HSE06 gives a manganese atom occupying a gallium lattice site adjacent to hydrogen at an interstitial site in wurtzite GaN (charge 0, spin 5/2, about C3v symmetry, nucleus: Mn with 1 H at 1.90 Å and 4 N at 2.00 to 2.46 Å, part of the defect and with the most spin) (remark: not checked against measurements) a quadrupole coupling eQVzz/h of ⁵⁵Mn of 125 MHz and a field-gradient asymmetry η of 0.00.